Computed values

Calculations on Al,F-codoped monoclinic Hf0.5Zr0.5O2 (P21/c) with Al on 3.12% of cation sites and F on 1.56% of anion sites (cell and ions relaxed to zero stress, single Zr16Hf15AlO63F SQS cell) with DFT-LDA (remark: not checked against measurements) yield a shortest cell edge in the pseudocubic setting of 5.062 angstrom, an intermediate edge length of the pseudocubic cell of 5.143 angstrom and a length of the longest pseudocubic cell edge of 5.237 angstrom. Calculations on tetragonal (P42/nmc) ZrO2 with S on 6.25% of the anion sites (relaxed lattice, Zr32O60S4 simulation cell) with r²SCAN+rVV10 (remark: not checked against measurements; the tetragonal cell is distorted, and is tetragonal only on average) yield a shortest cell edge in the pseudocubic setting of 5.167 angstrom, an intermediate edge length of the pseudocubic cell of 5.185 angstrom and a length of the longest pseudocubic cell edge of 5.323 angstrom. With DFT-LDA, we obtain for monoclinic Hf0.5Zr0.5O2, space group P21/c, with Ge substituted on 9.38% of the cation sublattice (cell and ions relaxed to zero stress, single Zr15Hf14Ge3O64 SQS cell) (remark: not checked against measurements) a shortest cell edge in the pseudocubic setting of 5.047 angstrom, an intermediate edge length of the pseudocubic cell of 5.087 angstrom and a length of the longest pseudocubic cell edge of 5.280 angstrom. Calculations on Mg/Mo co-doped tetragonal ZrO2 (P42/nmc) with 3.12% Mg and 3.12% Mo on the cation sites (cell and ions relaxed to zero stress, single Zr30MgMoO64 SQS cell) with HSE06 hybrid DFT (remark: not checked against measurements) yield a shortest cell edge in the pseudocubic setting of 5.074 angstrom, an intermediate edge length of the pseudocubic cell of 5.077 angstrom and a length of the longest pseudocubic cell edge of 5.201 angstrom. With HSE06 hybrid DFT, we obtain for t-Hf0.5Zr0.5O2 (space group P42/nmc) co-doped with 12.5% Y and 6.25% Ce on cation sites plus 3.12% compensating V_O per O site (cell and ions relaxed to zero stress, single Hf13Zr13Y4Ce2O62 SQS cell) (remark: not checked against measurements; the tetragonal cell is distorted, and is tetragonal only on average; nearer to cubic than to tetragonal) a shortest cell edge in the pseudocubic setting of 5.137 angstrom, an intermediate edge length of the pseudocubic cell of 5.149 angstrom and a length of the longest pseudocubic cell edge of 5.152 angstrom. Calculations on monoclinic ZrO2 (P21/c) alloyed with Gd and Ta at 6.25% and 6.25% of the metal sites, respectively (cell and ions relaxed to zero stress, single Zr28Gd2Ta2O64 SQS cell) with HSE06 hybrid DFT (remark: not checked against measurements) yield a shortest cell edge in the pseudocubic setting of 5.163 angstrom, an intermediate edge length of the pseudocubic cell of 5.208 angstrom and a length of the longest pseudocubic cell edge of 5.338 angstrom. Calculations on t-phase ZrO2 (P42/nmc) doped with 6.25% Sc (cation-site basis) and 3.12% F (anion-site basis) (cell and ions relaxed to zero stress, single Zr30Sc2O62F2 SQS cell) with HSE06 hybrid DFT (remark: not checked against measurements) yield a shortest cell edge in the pseudocubic setting of 5.078 angstrom, an intermediate edge length of the pseudocubic cell of 5.079 angstrom and a length of the longest pseudocubic cell edge of 5.205 angstrom. With DFT-LDA, we obtain for t-phase HfO2 (P42/nmc) with 6.25% In (cation-site basis) and 1.56% compensating O vacancies (O-site basis) (cell and ions relaxed to zero stress, single Hf30In2O63 SQS cell) (remark: not checked against measurements; the tetragonal cell is distorted, and is tetragonal only on average) a shortest cell edge in the pseudocubic setting of 5.014 angstrom, an intermediate edge length of the pseudocubic cell of 5.036 angstrom and a length of the longest pseudocubic cell edge of 5.115 angstrom.